First-principles data

| Formula | Space group | Method | Real part ε_1 of the complex permittivity for 633 nm light | Dielectric loss factor ε″ at 633 nm wavelength |
|---|---|---|---|---|
| ZnIr2La2 | C2/c, #15 | r²SCAN | 2.9 | 20 |